Computed values

formula	symmetry	theory	remark	result
Tl<sub>4</sub>IBr<sub>3</sub>	Cmmm, #65	r2SCAN+rVV10	-	volume 37.5 Å³/atom
YRu<sub>2</sub>Al<sub>10</sub> intermetallic	Cmcm, #63	DFT (r2SCAN)	metallic, and in good metals electrons carry most of the heat	bulk over shear modulus 1.64; longitudinal sound speed 7.10 km/s; transverse sound speed 4.12 km/s; mean sound speed 4.57 km/s; Debye temperature 539 K; minimum lattice thermal conductivity 1.3 W/(m K)
GdBiCu2O2Se2	P4mm	DFT (r2SCAN)	-	electron effective mass 0.22 m_e
Mg<sub>14</sub>GaSn intermetallic	Amm2, #38	DFT (r2SCAN)	-	plasma frequency 5.49 eV; rms Fermi velocity 8.38 ×10⁵ m/s; resistivity times mean free path 14.4 ×10⁻¹⁶ Ω m²; lowest plasma frequency 5.06 eV; highest plasma frequency 5.70 eV; resistivity times mean free path along best axis 13.6 ×10⁻¹⁶ Ω m²
Cr<sub>2</sub>RhIr intermetallic	Pmm2, #25	DFT (r2SCAN)	-	sizes of spin moments (with spin-orbit coupling, Cr) 2.55 μB
RbK2VF6	P2_1/c	r2SCAN+U	-	other spins edge below the valence band top 3.46 eV; other spins edge above the conduction band bottom 1.24 eV
strontium rhodium copper antimonide (SrRhCuSb<sub>2</sub>)	P4/nmm, #129	DFT (r2SCAN)	-	interband ε2 (0.5 eV) 83; interband ε2 (0.75 eV) 38; interband ε2 (1 eV) 25; interband ε2 (1.25 eV) 21; interband ε2 (1.5 eV) 14; interband ε2 (2 eV) 9.8
Cs2Pd2USe4	C2/m	r2SCAN+rVV10	-	formation energy -1.14 eV/atom
TaTeBr<sub>9</sub>	P2<sub>1</sub>/m, #11	r2SCAN+rVV10	-	hole mass (at 13° from c) 1.8 m_e; hole mass (at 13° from the normal to the bc plane) 3.4 m_e; hole mass (along b) 4.5 m_e
barium scandium telluride (BaScTe<sub>3</sub>)	C2/m, #12	r2SCAN+rVV10	-	electron density of states mass 1.6 m_e; effective density of conduction states at 300 K 5.1e+19 per cm³; distance to the next conduction band 0.17 eV; hole mass 0.88 m_e; hole density of states mass 2.3 m_e; effective density of valence states at 300 K 8.5e+19 per cm³
lithium lanthanum aluminum oxide (Li<sub>2</sub>LaAlO<sub>4</sub>)	I-42m, #121	r2SCAN shifted to the HSE06 gap	-	refractive index at long wavelengths 1.81; electronic permittivity 3.28; refractive index at 589 nm 1.84; birefringence at long wavelengths 0.030; birefringence at 589 nm 0.033; Abbe number 50
potassium thallium rhodium fluoride (KTlRhF<sub>6</sub>)	P312, #149	DFT (r2SCAN)	-	magnetic moment 0.00 μB/atom